DFT results

Task: estimate the HSE06 hybrid DFT result for Nb4Cu (Fmmm).
Answer: lowest optical phonon at the zone centre (negative if imaginary) 70.01 cm⁻¹

Q: What does HSE06 hybrid DFT give for NaCd2AlS4 (No. 121) (on the lattice of NaMg2AlS4) (remark: without LO-TO splitting)?
A: The highest zone-center phonon frequency is 473 cm-1.

Task: estimate the DFT (PBEsol) result for Mg4AgAl (No. 97).
Answer: density of states within about 0.2 eV of the Fermi level 0.428 states/eV per atom, Drude plasma energy (mean over directions) 6.464 eV, Drude plasma energy (in the basal plane) 6.564 eV, Drude plasma energy (along c) 6.259 eV, resistivity times mean free path, ρλ (mean over directions) 10.91 10⁻¹⁶ Ω m² and resistivity times mean free path, ρλ (in the basal plane) 10.48 10⁻¹⁶ Ω m²

Task: estimate the rVV10 result for HfZrS2Te2 (No. 164) (+0.5% biaxial strain in the (0001) plane).
Answer: volume 27 Å³/atom

Q: What does SCAN+rVV10 give for Li2InGaTe4 (No. 82)?
A: The calculated smallest direct gap is 1.953 eV.

Task: estimate the DFT (PBEsol) result for AgCu2PS4 (No. 121) (remark: doubtful).
Answer: mean electronic relative permittivity 9.787 and long-wavelength refractive index (mean over directions) 3.128

Q: What does Stillinger-Weber (force field) give for CdHg6S7 (No. 160) (remark: without LO-TO splitting)?
A: The highest zone-center phonon frequency is 367 cm-1.

As measured, unstrained TiRh3 (Pm-3m) has a density of 10.51 g/cm³.
Task: estimate the r2SCAN meta-GGA result for TiRh3 (No. 221) (-3% uniaxial strain along [001]).
Answer: density 10.72 g/cm³, mean distance to the nearest neighbour 2.676 Å, shortest distance from Ti to its first shell of neighbours 2.676 Å, longest distance from Ti to its first shell of neighbours 2.730 Å and mean transverse strain 1.058 %

Q: What does DFT (PBEsol) give for Tl2HSeBr (No. 11)?
A: The hole mass (harmonic mean over directions) is 0.527 m_e and the highest zone-centre vibration of the computed cell is 2206 cm⁻¹.

Task: estimate the r2SCAN meta-GGA result for Mg3NbIr4 (No. 123).
Answer: formation energy -0.6 eV/atom

Q: What does DFT (PBEsol) give for LaYPt2 (No. 38) (+0.8% biaxial strain in the (001) plane)?
A: The density of states within about 0.2 eV of the Fermi level is 0.648 states/eV per atom, the mean Fermi velocity is 4.880 10⁵ m/s, the energy relative to the unstrained cell is 1.270 meV/atom and the mean in-plane stress, positive in tension is 1.105 GPa.

Task: estimate the BEEF-vdW result for Ba2CoSn (No. 160).
Answer: formation energy -0.1 eV/atom

Q: What does DFT (PBEsol) give for Cs4AuHCl2 (No. 10) (+1.5% uniaxial strain along [010])?
A: The calculated smallest direct gap is 2.349 eV.

Task: estimate the r2SCAN meta-GGA result for WPtHg (No. 129) (remark: without LO-TO splitting).
Answer: highest zone-center phonon frequency 213 cm-1

Task: estimate the DFT (PBEsol) result for SrLa2Se3 (No. 164).
Answer: elastic constant C33 92.15 GPa, elastic constant C44 53.41 GPa, Drude plasma energy (mean over directions) 3.099 eV, Drude plasma energy (in the basal plane) 3.544 eV, Drude plasma energy (along c) 1.923 eV and resistivity times mean free path, ρλ (mean over directions) 26.31 10⁻¹⁶ Ω m²

Q: What does HSE06 hybrid DFT give for In2AsN (No. 123) (at 8 GPa)?
A: The density of states within about 0.2 eV of the Fermi level is 0.254 states/eV per atom and the mean Fermi velocity is 6.191 10⁵ m/s.